Calculated properties

Formula	Case	Theory	Remark	Result
melt-quenched amorphous InGaZnO₄ (quench rate 3 K/ps)	In atom (bonded to 5 O; 3.56 Å from the defect) at an O vacancy (charge +2; the missing O was bonded to 2 In and 1 Ga; nearest metals In at 2.0 Å, Ga at 2.1 Å, Ga at 2.5 Å, In at 2.7 Å and Ga at 3.3 Å)	DFT (r2SCAN)	such values missed their lab check, which had only other elements; a learned potential made the glass	¹¹⁵In NMR quadrupolar coupling parameter C_Q -299 MHz; η_Q 0.62
amorphous In-Zn oxide (In:Zn = 5:1)	In atom (bonded to 6 O; to 5 O without the defect; 3.84 Å from the defect) at an O vacancy holding one H (charge -1; as H on metal; the missing O was bonded to 3 In; nearest metals In at 1.7 Å, In at 2.0 Å, In at 2.3 Å, In at 2.9 Å and Zn at 3.4 Å)	HSE06 on r2SCAN geometries	such values missed their lab check, which had only other elements; a learned potential made the glass; the structure isn't a minimum in HSE06; it may ionize in a larger cell; metals trap two of the electrons, and in HSE06 such forms are almost never as stable as charge +1	¹¹⁵In NMR quadrupolar coupling parameter C_Q -179 MHz
amorphous indium gallium zinc oxide with an atomic ratio of In:Ga:Zn = 4:1:1	In atom (bonded to 5 O; to 6 O without the defect; 2.29 Å from the defect) at an O vacancy (charge +2; the missing O was bonded to 3 In and 2 Zn; nearest metals In at 2.3 Å, Zn at 2.5 Å, In at 2.5 Å, Zn at 2.5 Å and In at 2.6 Å)	HSE06 on r2SCAN geometries	such values missed their lab check, which had only other elements; a learned potential made the glass; includes a lasting rearrangement of the glass	¹¹⁵In NMR quadrupolar coupling parameter C_Q 197 MHz
amorphous indium gallium zinc oxide with an atomic ratio of In:Ga:Zn = 3:2:1	In atom (bonded to 5 O; 3.03 Å from the defect) at interstitial H (charge -1; as a hydroxyl; nearest metals In at 2.5 Å, In at 2.6 Å, Ga at 2.6 Å, In at 2.6 Å and In at 2.8 Å)	DFT (r2SCAN)	such values missed their lab check, which had only other elements; a learned potential made the glass; it may ionize in a larger cell; metals trap two of the electrons, and in HSE06 such forms are almost never as stable as charge +1	¹¹⁵In NMR quadrupolar coupling parameter C_Q -96 MHz; η_Q 0.56
amorphous indium gallium zinc oxide with an atomic ratio of In:Ga:Zn = 3:1:1	In atom (bonded to 6 O; 3.71 Å from the defect) at an O vacancy holding one H (charge +1; as H on metal; the missing O was bonded to 2 In and 2 Zn; nearest metals Zn at 1.7 Å, Zn at 1.8 Å, In at 2.5 Å, In at 2.7 Å and Zn at 3.6 Å)	HSE06 on r2SCAN geometries	such values missed their lab check, which had only other elements; a learned potential made the glass	¹¹⁵In NMR quadrupolar coupling parameter C_Q 181 MHz
amorphous indium-gallium oxide (1:2 In:Ga)	In atom (bonded to 6 O at 2.10 to 2.36 Å), no defects, quench #6	HSE06 on r2SCAN geometries	such values missed their lab check, which had only other elements; a learned potential made the glass	¹¹⁵In NMR quadrupolar coupling parameter C_Q 286 MHz
amorphous indium-zinc oxide (2:1 In:Zn)	In atom (bonded to 6 O; 3.84 Å from the defect) at interstitial H (charge +1; as a hydroxyl; nearest metals Zn at 2.3 Å, In at 2.6 Å, In at 2.7 Å, In at 2.7 Å and In at 2.8 Å)	HSE06 on r2SCAN geometries	such values missed their lab check, which had only other elements; a learned potential made the glass; the structure isn't a minimum in HSE06	¹¹⁵In NMR quadrupolar coupling parameter C_Q -184 MHz
amorphous In-Ga-Zn oxide (In:Ga:Zn = 10:1:1)	In atom (bonded to 5 O; 3.46 Å from the defect) at an O vacancy with one H 2.5 Å away (charge -1; as H on metal; the missing O was bonded to 2 In and 1 Ga; the metals nearest to the vacant site are In at 1.4 Å, Ga at 1.6 Å, In at 2.2 Å, In at 3.2 Å and In at 3.5 Å)	DFT (r2SCAN)	such values missed their lab check, which had only other elements; a learned potential made the glass; metals trap two of the electrons, and in HSE06 such forms are almost never as stable as charge +1	¹¹⁵In NMR quadrupolar coupling parameter C_Q 213 MHz; η_Q 0.87
amorphous indium-gallium oxide (3:1 In:Ga)	In atom (bonded to 5 O; to 6 O without the defect; 2.51 Å from the defect) at an O vacancy holding two H (charge +2; as one H on metal and a hydroxyl; the missing O was bonded to 4 In; nearest metals In at 2.2 Å, In at 2.2 Å, In at 2.2 Å, In at 2.7 Å and In at 3.8 Å)	LAK on r2SCAN geometries	such values missed their lab check, which had only other elements; a learned potential made the glass	¹¹⁵In NMR quadrupolar coupling parameter C_Q 299 MHz
amorphous indium-zinc oxide (1:1 In:Zn)	In atom (bonded to 5 O at 2.03 to 2.54 Å), no defects, quench #5	DFT (r2SCAN)	such values missed their lab check, which had only other elements; a learned potential made the glass	¹¹⁵In NMR quadrupolar coupling parameter C_Q 361 MHz; η_Q 0.58
amorphous indium gallium zinc oxide with an atomic ratio of In:Ga:Zn = 3:1:2	In atom (bonded to 5 O; to 6 O without the defect; 2.55 Å from the defect) at an O vacancy holding two H (charge +2; as one H on metal and a hydroxyl; the missing O was bonded to 4 In; nearest metals In at 2.1 Å, In at 2.3 Å, In at 2.3 Å, In at 2.6 Å and Ga at 3.5 Å)	DFT (r2SCAN)	such values missed their lab check, which had only other elements; a learned potential made the glass	¹¹⁵In NMR quadrupolar coupling parameter C_Q 215 MHz; η_Q 0.28
amorphous In-Zn oxide (In:Zn = 1:2)	In atom (bonded to 6 O at 2.09 to 2.36 Å), defect-free, quenched sample 5	HSE06 on r2SCAN geometries	such values missed their lab check, which had only other elements; a learned potential made the glass; the sign means little, as η is near 1	¹¹⁵In NMR quadrupolar coupling parameter C_Q 247 MHz
amorphous indium-gallium oxide (2:1 In:Ga)	In atom (bonded to 6 O; 3.63 Å from the defect) at an O vacancy with one H 2.6 Å away (charge -1; as H on metal; the missing O was bonded to 3 In and 1 Ga; the metals nearest to the vacant site are In at 1.7 Å, Ga at 2.2 Å, In at 2.2 Å, Ga at 2.5 Å and Ga at 3.5 Å)	LAK on r2SCAN geometries	such values missed their lab check, which had only other elements; a learned potential made the glass; metals trap two of the electrons, and in HSE06 such forms are almost never as stable as charge +1; the sign means little, as η is near 1	¹¹⁵In NMR quadrupolar coupling parameter C_Q -75 MHz
non-crystalline In₂O₃	In atom (bonded to 5 O; to 4 O without the defect; 2.64 Å from the defect) at interstitial H (charge +1; as a hydroxyl; nearest metals In at 2.6 Å, In at 2.7 Å, In at 3.1 Å, In at 3.3 Å and In at 3.4 Å)	LAK on r2SCAN geometries	such values missed their lab check, which had only other elements; a learned potential made the glass; includes a lasting rearrangement of the glass	¹¹⁵In NMR quadrupolar coupling parameter C_Q -262 MHz
amorphous indium gallium zinc oxide with an atomic ratio of In:Ga:Zn = 1:3:2	In atom (with a share of the trapped electrons; neighbours O at 2.07, 2.13 and 2.18 Å; nearest metal Zn at 2.80 Å; 1.58 Å from the defect) at an O vacancy (charge 0; the missing O was bonded to 1 In, 2 Ga and 1 Zn; nearest metals In at 1.6 Å, Ga at 2.0 Å, Zn at 2.1 Å, Ga at 2.2 Å and Zn at 3.6 Å)	LAK on r2SCAN geometries	such values missed their lab check, which had only other elements; a learned potential made the glass	¹¹⁵In NMR quadrupolar coupling parameter C_Q -282 MHz; η_Q 0.50
amorphous indium gallium zinc oxide with an atomic ratio of In:Ga:Zn = 5:1:6	In atom (bonded to 5 O; 2.52 Å from the defect) at interstitial H (charge -1; as a hydroxyl; nearest metals Zn at 2.3 Å, In at 2.5 Å, Ga at 2.8 Å, In at 3.0 Å and Zn at 3.2 Å)	DFT (r2SCAN)	such values missed their lab check, which had only other elements; a learned potential made the glass; it may ionize in a larger cell; metals trap two of the electrons, and in HSE06 such forms are almost never as stable as charge +1; includes a lasting rearrangement of the glass; the sign means little, as η is near 1	¹¹⁵In NMR quadrupolar coupling parameter C_Q -230 MHz; η_Q 0.93
amorphous indium gallium zinc oxide with an atomic ratio of In:Ga:Zn = 2:1:2	In atom (bonded to 5 O; 2.98 Å from the defect) at interstitial H (charge -1; as H on metal; nearest metals Zn at 1.6 Å, In at 2.1 Å, In at 2.6 Å, In at 3.0 Å and In at 3.4 Å)	DFT (r2SCAN)	such values missed their lab check, which had only other elements; a learned potential made the glass; usually not the lowest form at this charge	¹¹⁵In NMR quadrupolar coupling parameter C_Q 179 MHz; η_Q 0.87
amorphous In-Ga-Zn oxide (In:Ga:Zn = 1:4:1)	In atom (bonded to 5 O; 3.93 Å from the defect) at an O vacancy (charge +2; the missing O was bonded to 3 Ga; nearest metals Ga at 2.4 Å, Ga at 2.7 Å, Ga at 2.9 Å, Ga at 3.3 Å and Ga at 3.5 Å)	HSE06 on r2SCAN geometries	such values missed their lab check, which had only other elements; a learned potential made the glass	¹¹⁵In NMR quadrupolar coupling parameter C_Q 121 MHz
amorphous indium gallium zinc oxide with an atomic ratio of In:Ga:Zn = 2:3:1	In atom (bonded to 6 O; 3.12 Å from the defect) at an O vacancy holding two H (charge 0; as two H on metals; the missing O was bonded to 1 In and 2 Ga; nearest metals In at 1.9 Å, Ga at 2.0 Å, Ga at 2.5 Å, Ga at 3.2 Å and Ga at 3.6 Å)	HSE06 on r2SCAN geometries	such values missed their lab check, which had only other elements; a learned potential made the glass; includes a lasting rearrangement of the glass	¹¹⁵In NMR quadrupolar coupling parameter C_Q -71 MHz
amorphous indium-gallium oxide (1:1 In:Ga)	In atom (bonded to 6 O; 3.64 Å from the defect) at an O vacancy holding two H (charge +2; as one H on metal and a hydroxyl; the missing O was bonded to 3 In and 1 Ga; nearest metals In at 2.0 Å, In at 2.2 Å, Ga at 2.4 Å, In at 2.8 Å and In at 3.8 Å)	DFT (r2SCAN)	such values missed their lab check, which had only other elements; a learned potential made the glass	¹¹⁵In NMR quadrupolar coupling parameter C_Q -298 MHz; η_Q 0.45
amorphous In-Zn oxide (In:Zn = 1:5)	In atom (bonded to 5 O; 3.11 Å from the defect) at interstitial H (charge +1; as a hydroxyl; nearest metals Zn at 2.4 Å, Zn at 2.5 Å, Zn at 2.5 Å, Zn at 2.6 Å and Zn at 2.6 Å)	LAK on r2SCAN geometries	such values missed their lab check, which had only other elements; a learned potential made the glass; includes a lasting rearrangement of the glass	¹¹⁵In NMR quadrupolar coupling parameter C_Q -117 MHz
amorphous In-Ga-Zn oxide (In:Ga:Zn = 2:1:3)	In atom (bonded to 5 O and 1 H; to 5 O without the defect; 1.89 Å from the defect) at interstitial H (charge -1; as H on metal; nearest metals Zn at 1.6 Å, In at 1.9 Å, Zn at 2.4 Å, Zn at 2.5 Å and Ga at 2.9 Å)	DFT (r2SCAN)	such values missed their lab check, which had only other elements; a learned potential made the glass; usually not the lowest form at this charge	¹¹⁵In NMR quadrupolar coupling parameter C_Q -181 MHz; η_Q 0.72
amorphous indium gallium zinc oxide with an atomic ratio of In:Ga:Zn = 1:2:1	In atom (bonded to 5 O at 2.08 to 2.32 Å), no defects, quench #5	DFT (r2SCAN)	such values missed their lab check, which had only other elements; a learned potential made the glass; the sign means little, as η is near 1	¹¹⁵In NMR quadrupolar coupling parameter C_Q -190 MHz; η_Q 0.90
amorphous indium gallium zinc oxide with an atomic ratio of In:Ga:Zn = 2:1:1	In atom (bonded to 6 O; 3.14 Å from the defect) at interstitial H (charge -1; as a hydroxyl; nearest metals Zn at 2.6 Å, In at 2.7 Å, In at 3.0 Å, In at 3.1 Å and In at 3.1 Å)	DFT (r2SCAN)	such values missed their lab check, which had only other elements; a learned potential made the glass; metals trap two of the electrons, and in HSE06 such forms are almost never as stable as charge +1; includes a lasting rearrangement of the glass; the sign means little, as η is near 1	¹¹⁵In NMR quadrupolar coupling parameter C_Q 136 MHz; η_Q 0.94
amorphous indium gallium zinc oxide with an atomic ratio of In:Ga:Zn = 1:3:6	In atom (bonded to 6 O; 3.61 Å from the defect) at an O vacancy (charge +2; the missing O was bonded to 1 Ga and 3 Zn; nearest metals Zn at 1.7 Å, Ga at 2.3 Å, Ga at 2.6 Å, Zn at 2.8 Å and Zn at 2.8 Å)	LAK on r2SCAN geometries	such values missed their lab check, which had only other elements; a learned potential made the glass; includes a lasting rearrangement of the glass	¹¹⁵In NMR quadrupolar coupling parameter C_Q 231 MHz
amorphous indium gallium zinc oxide with an atomic ratio of In:Ga:Zn = 1:1:2	In atom (bonded to 4 O; to 5 O without the defect; 3.94 Å from the defect) at an O vacancy with one H 2.2 Å away (charge -1; as H on metal; the missing O was bonded to 2 Ga and 1 Zn; the metals nearest to the vacant site are Ga at 1.6 Å, Zn at 1.7 Å, Ga at 2.7 Å, Zn at 3.1 Å and Zn at 3.2 Å)	HSE06 on r2SCAN geometries	such values missed their lab check, which had only other elements; a learned potential made the glass; metals trap two of the electrons, and in HSE06 such forms are almost never as stable as charge +1; includes a lasting rearrangement of the glass	¹¹⁵In NMR quadrupolar coupling parameter C_Q -335 MHz